Calculated properties

[DFT (r2SCAN)] Cs2SnBr4I2 (I4/mmm), (101) surface, 12.8 Å film: electron affinity (EA) = 4.8 eV